First-principles data

crystal & symmetry & theory & total magnetic moment per atom [Bohr magnetons per atom] \\
\hline
Sc₆TcPd₅ & Cmmm, no. 65 & DFT-r2SCAN & 0.00 \\
HfTa2N & P4/nmm & DFT (LDA) & 0.00 \\